Computed values

compound & space group & functional & cell volume per atom [Å³ per atom] \\
\hline
MoPAs & No. 12 & HSE06 & 15.3 \\
InAl$_6$Sb$_7$ & No. 160 & PBEsol & 29.9 \\